Calculated properties

| compound | space group | functional | mean atomic volume [A^3/atom] |
|---|---|---|---|
| CsTbS$_{2}$ | P6$_{3}$/mmc, no. 194 | DFT (PBEsol) | 28.1 |